Q: What does HISS give for the (010) facet of Ba2CN2I2 in C2/m (thickness t = 11.9 Å) (remark: doubtful: it includes the strain energy of another functional's geometry)?
A: The surface energy is 0.26 J/m².

Q: What does r²SCAN give for the (110) surface of LaSc2Ni in P4/mmm (6.9 Å film)?
A: The surface energy is 1.08 J/m².

Task: estimate the HSE result for the (100) surface of Cd2SnSiP4 in I-4 (14.4 Å film).
Answer: surface energy 0.86 J/m²

Task: estimate the PET-OMat-S (machine-learned potential) result for the (110) facet of TiTaIr2 in P4/mmm (thickness t = 10.2 Å).
Answer: surface energy 2.37 J/m²